Formula  Symmetry  Theory  States at the Fermi level [per eV per atom]
Sc<sub>4</sub>Pd<sub>7</sub>Si<sub>2</sub>  Pbam  r²SCAN  0.44
MnPS  Pmn2<sub>1</sub>  r²SCAN  0.33
Mg2CrTiN4  P2/m  r²SCAN  0.16
La<sub>6</sub>MnTe<sub>2</sub>  P-62m  r2SCAN+rVV10  0.91